Compound  Symmetry  Case  Functional  Result
ZnTaO$_3$F  Pc, No. 7  -  B3LYP  magnetic moment 0.0 μB per atom
CsTlF$_3$  Fm-3m, No. 225  -  DFT-HSE06  calculated least direct gap 3.90 eV
LaNiAs  I41md  no spin  DFT-PBE  formation energy -1.1 eV per atom
BaMn2Ge2  I4/mmm  -  DFT-PBE  magnetic moment 0.0 μB per atom
La2Co2GeSi  P4mm  -  DFT-r2SCAN  largest atomic moment 1.10 μB; magnetisation 0.00 T; size of the spin polarisation at Fermi level 0.0 %; lead of parallel spins over the best other order -20 meV per magnetic atom
MgPuO2(OH)4·2H2O  I4  -  DFT-HSE06  largest atomic moment 1.65 μB; magnetisation 0.15 T; lead of parallel spins over the best other order 0.0 meV per magnetic atom
K$_4$CrSe$_2$Cl$_3$  R-3m, No. 166  -  r2SCAN+rVV10  calculated band gap 1.2 eV
NaTiF5  I212121  -  DFT-r2SCAN  density 2.32 g/cm³; cohesive energy 4.95 eV/atom
ScPd$_2$  I4/mmm, No. 139  -  DFT-r2SCAN  density 8.55 g/cm³; cohesive energy 4.88 eV/atom; states at Fermi level 0.587 per eV per atom
Ac6Mn4P4O7  P-4m2  -  DFT-r2SCAN  volume 20 Å³ per atom
CuMnSeI  Cc, No. 9  -  DFT-r2SCAN  calculated least direct gap 1.85 eV
RhCu$_4$Zn$_2$  R-3m, No. 166  -  DFT-r2SCAN  volume 12 Å³ per atom